First-principles data

DFT-r2SCAN predicts that orthorhombic Ho2ReC2 (Pnma) has a colour CIELAB (L*) of 71, a colour CIELAB (a*) of 2, a colour CIELAB (b*) of -1 and a colour CIELAB (C*) of 2.

DFT-r2SCAN gives Rb2Al2O(PO4)2 (P-1) a gap slope with pressure of 138 meV/GPa, a calculated gap slope with log volume of -3.84 eV, a calculated least direct gap slope with log volume of -4.35 eV and a hydrostatic bulk modulus of 27.8 GPa.